First-principles data

shorted SrRuO3(001)/PbTiO3(001)/SrRuO3(001) MFM stack (tetragonal P4mm ferroelectric, SrO electrode termination), 21 cation planes thick, ending in TiO2, cubic perovskite SrRuO3 strained to fit the film, abrupt single-domain model, planes counted from the interface that the polarization points away from | r²SCAN+rVV10 (remark: not checked against measurements) | layer-resolved density of states at E_F for cation layer 19: 0.029 per eV per cation | layer-resolved density of states at E_F for cation layer 20: 0.0022 per eV per cation | layer-resolved density of states at E_F for cation layer 21: 0.049 per eV per cation